gas-phase dissociation GaHEt2 → GaEt2 + H; CCSD(T)//ωB97X-D3(BJ) (remark: not checked against measurements); bond dissociation energy at 0 K 3.43 eV
the gas-phase dissociation GaHF2 → GaHF + F; r2SCAN-D4//ωB97X-D3(BJ) (remark: not checked against measurements); bond dissociation energy at 0 K 5.37 eV
unimolecular gas-phase decomposition of Mo(C2H4)(CO)4 to Mo(C2H4)(CO)3 + CO; r2SCAN-D4//ωB97X-D3(BJ) (remark: not checked against measurements); bond dissociation energy at 0 K 1.72 eV
AlI2 + Br channel of gas-phase AlBrI2 dissociation; r2SCAN-D4//ωB97X-D3(BJ) (remark: not checked against measurements); bond dissociation energy at 0 K 4.05 eV